crystal  system  functional  remark  reactive chemisorption energy, gas-phase reference (negative = exothermic) [eV]
SiH3(NiPr2) on a clean silicon (100) surface, p(2×2) reconstruction with asymmetric (buckled) dimers  coverage 0.85 per nm², reacted: split into SiC6H16N (on Si) and H (on Si), 1 Si-H bond opened  RPBE-D3//r²SCAN+rVV10  the same calculation in r2SCAN+rVV10 missed its lab check; other products may be lower  -2.05